Simulation summary

When intermetallic Fe$_3$Cu$_2$ (P$\bar{3}$m1, No. 164) is calculated with EAM (force field), the wavenumber of the lowest-lying optical phonon at the Brillouin zone centre (negative if imaginary) is 119.9 cm^-1.